Simulation summary

The band of the O-H stretch of OH bonded to Si (2 modes per cell) at the reacting site before the step O-H* + RuCp2 → O-Ru(C5H5)* + CpH on low-cristobalite SiO2(101) (single-silanol coverage: 4.9 nm⁻²) (1.6 nm² supercell) was studied in DFT-PBEsol (remark: such values missed their lab check in r2SCAN+rVV10), where its intensity-weighted harmonic frequency ΣI_iω_i/ΣI_i equals 3588 1/cm.
A nearest-neighbor B_Si–C_N pair in β-N4Si3 (charge +2, C1 symmetry, local vibrational mode: the highest of 3, mainly a stretch of N-C) was studied in PBEsol at r²SCAN's lattice, where its harm. freq. equals 1275 1/cm.
The band of the antisymmetric deformation of CH3 bonded to N (mixed with the antisymmetric deformation of CH3 bonded to C; scissor of CH2 bonded to C and N; 6 modes per cell) at the reacting site after the step O-H* + Hf(NEtMe)4 → O-Hf(NEtMe)3* + HNEtMe on Ge(100)-(2×1) with coadsorbed OH and H (one pair per dimer, all OH along one edge of the dimer row) (1.3 nm² supercell) was studied in r²SCAN+rVV10 (remark: the product may have lower forms), where its intensity-weighted harmonic frequency ΣI_iω_i/ΣI_i equals 1478 1/cm and its harmonic wavenumber after deuteration (H → D) equals 1061 1/cm.
A nearest-neighbor As_Si–C_i pair in diamond cubic Si (Fd-3m, No. 227) (charge -1, Cs symmetry, local vibrational mode: the 2nd highest of 2, mainly a stretch of As-C) was studied in HSE06 at r²SCAN's lattice, where its vibrational wavenumber in the harmonic approximation using a cell with 64 sites and a single k point equals 754 1/cm.
A nearest-neighbor V_O–H_i pair in polar orthorhombic HfO2 (Pca2_1, No. 29) (charge +1, at a 3-fold site of O, C1 symmetry, local vibrational mode: the highest of 3) was studied in PBEsol at r²SCAN's lattice (remark: the H fills the vacancy), where its harm. freq. equals 1273 1/cm.
Within DFT-r2SCAN, N on O's site next to interstitial H in HfSiO4 (I41/amd) (charge 0, C1 symmetry, local vibrational mode: the 2nd highest of 3, a bend or wag of H across its bond to N) (remark: may lie within the host's longitudinal optical band) is found to have a harm. freq. of 1159 1/cm, a ν̃_harm (¹⁴N → ¹⁵N at the defect's N) of 1154 1/cm and an ω_harm (²⁸Si → ³⁰Si at one Si 1.70 Å from defect N) of 1158 1/cm.
Within RPBE at r²SCAN's lattice, the Si_N defect in α-GaN (charge 0, Cs but nearly C3v symmetry, local vibrational mode: the highest of 3, mainly a stretch of Ga-Si, in a phonon gap) (remark: its lab check passed, but had no case like this) is found to have a harm. freq. of 487 1/cm.
The band of the Hf-O stretch of O bonded to two Al and Hf (mixed with the skeletal bend at Al bonded to six O; Al-O stretch of O bonded to two Al and Hf; one mode per cell) at the reacting site after the step O-H* + HfI4 → O-HfI3* + HI on hydroxylated α-Al2O3(0001), with 15.3 bridging OH per nm² (1.4 nm² cell) was studied in rev-vdW-DF2 (remark: such values missed their lab check in r2SCAN+rVV10; the product may have lower forms), where its harm. freq. equals 748 1/cm.